Within HSE06 on r2SCAN geometries, a Zn atom (bonded to 4 O at 1.92 to 1.99 Å) in amorphous ternary oxide containing indium and zinc in a mole ratio of 1 to 5 (melt-quench model no. 1, without defects) (remark: such values missed their lab check; a learned potential made the glass) is found to have an electric quadrupole interaction constant C_Q(⁶⁷Zn) of 12.4 MHz.